First-principles data

LaYI2Cl4 (C2) | HSE | net magnetization 0.00 μB/atom
Cd4 Li8 Pb1 Sn3 Te16 (P4̄m2, tetragonal) | r2SCAN+rVV10 | shear modulus 11 GPa | Young's modulus E 29 GPa
Bi8 Li6 O24 (P1̄, triclinic) | HSE | computed direct band gap 1.96 eV | computed Eg (with SOC) 1.95 eV
Al3 N4 Ti1 (Pmn2₁, orthorhombic) | r2SCANh | formation energy -1.52 eV/atom